| Formula | Symmetry | Case | Theory | Remark | Result |
|---|---|---|---|---|---|
| (100) AuAg5Zn6 surface | C2/m, No. 12 | 6.8 Å thick layer | SG4 | doubtful: the k-mesh, or the interpolation on it, may be too coarse | average DOS within approximately ±0.2 eV of the Fermi level 0.396 states/eV per atom |
| (100) Pd5Se surface | C2/m, No. 12 | 7.7 Å thick layer | LDA | - | average DOS within approximately ±0.2 eV of the Fermi level 0.943 states/eV per atom |
| Pt2Pd5 | C2/m | (001) surface, 18.2 Å film | r²SCAN+SOC | - | average DOS within approximately ±0.2 eV of the Fermi level 1.651 states/eV per atom |
| (010) Cu3BiSe4 surface | Pmn2_1, No. 31 | 13.7 Å thick layer | LDA | - | average DOS within approximately ±0.2 eV of the Fermi level 0.733 states/eV per atom |
| (100) AgAl3 surface | P4/nmm, No. 129 | 7.2 Å thick layer | TM | doubtful | average DOS within approximately ±0.2 eV of the Fermi level 0.458 states/eV per atom |
| TaWCN | P-6m2, No. 187 | - | HSE06 | - | average DOS within approximately ±0.2 eV of the Fermi level 0.108 states/eV per atom |
| Sc3BC3 | - | (110) surface slab, ~12 Å thick, indexed on the ordered crystal's axes, outermost Sc replaced by Mg | HSE06 | - | average DOS within approximately ±0.2 eV of the Fermi level 0.263 states/eV per atom |
| Pd | R-3m | - | HSE06 | - | average DOS within approximately ±0.2 eV of the Fermi level 1.739 states/eV per atom; ⟨vF⟩ 2.940 10⁵ m/s |
| BaNiSi | P4/nmm, No. 129 | - | PBEsol | - | average DOS within approximately ±0.2 eV of the Fermi level 0.737 states/eV per atom; Hill shear modulus 14.06 GPa; VRH Young's modulus 34.98 GPa; single-crystal elastic constant C11 83.48 GPa; single-crystal elastic constant C12 -0.19 GPa; single-crystal elastic constant C13 10.47 GPa |
| Sc2O | - | (101) surface slab, ≈12 Å thick, Sc → Lu substitution at the outermost Sc sites | HISS+SOC | - | average DOS within approximately ±0.2 eV of the Fermi level 0.537 states/eV per atom |
| (100) CaMgIn surface | P4/nmm, No. 129 | 13.3 Å thick layer | r²SCAN+SOC | doubtful | average DOS within approximately ±0.2 eV of the Fermi level 0.487 states/eV per atom |
| (100) CaPd2SiP surface | I4mm, No. 107 | 8.2 Å thick layer | LDA | - | average DOS within approximately ±0.2 eV of the Fermi level 0.515 states/eV per atom |
| (001) GdNi4As2 surface | P4_2/mnm, No. 136 | 9.3 Å thick layer | r2SCAN | - | average DOS within approximately ±0.2 eV of the Fermi level 0.797 states/eV per atom; degree of spin polarisation around EF -16.09 %; maximum local spin moment 7.083 μ_B |
| (110) NbAu surface | P4/mmm, No. 123 | 12.0 Å thick layer | HSE06 | - | average DOS within approximately ±0.2 eV of the Fermi level 0.540 states/eV per atom |
| (10-10) Rh2NiIn3 surface | P-3m1, No. 164 | 7.8 Å thick layer | r2SCAN | - | average DOS within approximately ±0.2 eV of the Fermi level 0.477 states/eV per atom |
| (100) Ba2Au2Sn surface | Immm, No. 71 | 9.5 Å thick layer | PBEsol | doubtful | average DOS within approximately ±0.2 eV of the Fermi level 0.526 states/eV per atom |